## wurtzite OZn, C at an interstitial site, charge +1, 1 unpaired electron, no free-carrier scattering, 1e20 defects/cm³
r2SCAN + T-matrix and Boltzmann transport results
remark: this method missed its lab check on dopants that give free carriers; the defect's scattering is probably a little low; leaves out scattering by the defect's spin or reorientation; rough, as an atom is too loosely held to be harmonic
average phonon-defect scattering rate at 1.5 THz: 5.7 ns⁻¹
average phonon-defect scattering rate at 2 THz: 56 ns⁻¹
average phonon-defect scattering rate at 3 THz: 71 ns⁻¹
average phonon-defect scattering rate at 4 THz: 64 ns⁻¹

## GaInO₄Zn in R3m, Hf-for-Zn substitution, ordered model, charge +2, no free-carrier scattering, 1e20 defects/cm³
r2SCAN + T-matrix and Boltzmann transport results
remark: this method missed its lab check on dopants that give free carriers; the defect's scattering is probably a little low; the real, disordered material conducts heat much less well
average phonon-defect scattering rate at 1.5 THz: 3.8 ns⁻¹

## 3C-SiC in F-43m, Sn on C's site, charge +2, 2 unpaired electrons, no free-carrier scattering, 1e20 defects/cm³
HSE06 (partly with r2SCAN force constants) + T-matrix and Boltzmann transport results
remark: the same calculation in r2SCAN missed its lab check on dopants that give free carriers; the defect's scattering is probably a little low; leaves out scattering by the defect's spin or reorientation; rough, as its electronic state depends on the k-points
average phonon-defect scattering rate at 2 THz: 3.2 ns⁻¹
average phonon-defect scattering rate at 3 THz: 400 ns⁻¹
average phonon-defect scattering rate at 4 THz: 280 ns⁻¹
average phonon-defect scattering rate at 6 THz: 150 ns⁻¹
average phonon-defect scattering rate at 8 THz: 220 ns⁻¹
average phonon-defect scattering rate at 12 THz: 150 ns⁻¹

## bixbyite In₂O₃ in Ia3̄, Ca-for-In substitution, C2-symmetric In site, charge +1, no free-carrier scattering, 1e20 defects/cm³
PBEsol (partly with r2SCAN force constants) + T-matrix and Boltzmann transport results
remark: the same calculation in r2SCAN missed its lab check on dopants that give free carriers; the defect's scattering is probably a little low
average phonon-defect scattering rate at 0.5 THz: 0.10 ns⁻¹
average phonon-defect scattering rate at 1 THz: 1.6 ns⁻¹
average phonon-defect scattering rate at 1.5 THz: 8.8 ns⁻¹
average phonon-defect scattering rate at 2 THz: 31 ns⁻¹
average phonon-defect scattering rate at 3 THz: 61 ns⁻¹
average phonon-defect scattering rate at 4 THz: 70 ns⁻¹